{"compound": "BeCd₄Se₅", "space_group": "I-4, tetragonal", "system": "under 2 GPa pressure", "method": "r²SCAN", "softest optical mode frequency at q = 0 (negative if unstable) [cm^-1]": 50.22, "average ε∞": 6.359, "mean long-wavelength refractive index": 2.522}
{"compound": "chalcopyrite ZnGeP₂", "system": "-1% (001) biaxial strain", "measured": "unstrained ZnGeP2 (chalcopyrite, I-42d): electronic permittivity = 10.07, refractive index = 3.1 (mid-infrared)", "method": "GGA-PBEsol", "softest optical mode frequency at q = 0 (negative if unstable) [cm^-1]": 92.38, "average ε∞": 12.25, "mean long-wavelength refractive index": 3.500}